First-principles data

Q: What does HSE06@PBE give for a 2D form of ordered In0.5Ga0.5Se [#164] (1 layer)?
A: The computed minimum direct energy gap is 2.425 eV.

Task: estimate the PBE0@PBE result for a (110) slab of tantalum oxide Ta2O5 [#65] (11.0 Å film).
Answer: E_vac − E_CBM 3.24 eV
When Ta2O5 (phase not stated) is measured, the electron affinity is 3.3 eV.

Task: estimate the PBEsol result for ordered In0.4Ga0.4Al0.2As [#8].
Answer: a-axis lattice constant 7.151 Å, length of lattice vector b 4.128 Å and unit-cell parameter c 17.05 Å

Q: What does rVV10 give for the thorium selenide ThSe3 [#11]?
A: The bulk modulus K is 33 GPa.

Q: What does PBEsol give for a 2D form of PdTa2S3Se3 (remark: doubtful)?
A: The workfunction is 5.48 eV.

Task: estimate the GLLB-SC result for ordered W0.5Mo0.5Se2 [#51] (remark: doubtful).
Answer: effective mass of electrons 0.66 m0

Q: What does PBE+D3(BJ) give for a sheet of 1T-HfSe2 [P-3m1] (4 layers)?
A: The E_vac − E_CBM is 5.08 eV.

Q: What does PBE give for FeB-type ZrGe?
A: The enthalpy of formation is -0.82 eV atom⁻¹.

Task: estimate the PBE result for a (110)-cut slab of beryllium aluminum boride BeAlB (about 9 Å thick, with Mg for the outermost Al).
Answer: workfunction 3.85 eV

Q: What does PET-OMat-S+D3(BJ) (machine-learned potential) give for ordered AlAs0.75P0.25 [#215]?
A: The enthalpy of formation is -0.45 eV atom⁻¹.

Task: estimate the MACE-MPA-0 (machine-learned potential) result for ordered Zr0.25Ti0.75O2 [#12].
Answer: enthalpy of formation -3.23 eV atom⁻¹

Task: estimate the PBE+D3(BJ) result for the point defect Pb_In (site 1 of 4) in ordered InTe0.25Se0.5S0.25 [#156] (1 in 16).
Answer: a-axis lattice constant 4.090 Å, unit-cell parameter c 16.66 Å, mean dopant-site bond length (CN = 4) 2.878 Å and relative change in mean atomic volume 1.294 %

Q: What does LDA give for BiSbSe3 [#160] (remark: doubtful: it includes the strain energy of another functional's geometry)?
A: The enthalpy of formation is -0.30 eV atom⁻¹.

Q: What does PBEsol give for the point defect V_O (q = 0) in rhombohedral AlLaO3 [#167] (40-atom cell, from the pure elements)?
A: The E_form is 6.32 eV.

Q: What does PBE give for intermetallic Ag2In [#160]?
A: The electronic density of states near the Fermi level (within about 0.2 eV) is 0.298 states/eV per atom and the mean magnitude of the group velocity on the Fermi surface is 10.65 10⁵ m/s.

Q: What does PET-OMat-S (machine-learned potential) give for an intermetallic CoAl2(001) slab [#139] (4.1 Å film)?
A: The surface energy is 1.28 J m-2.